DFT results

r2SCAN+rVV10 gives the (110) surface of rutile (P42/mnm) GeO2 (with water at a chemical potential of -1.5 eV from a free molecule's energy at 0 K, lowest termination found) (remark: this method missed its lab check) an E_surf of 1.30 J m⁻².